Computed values

According to r2SCAN+D3(BJ), a V_Cl⁰ center (site 1 of 2) in a sheet of BrCl₃N₄Zr₄ (36-atom simulation cell) has a total magnetization of the cell of 1 Bohr magnetons and a largest on-site spin moment of 0.075 Bohr magnetons.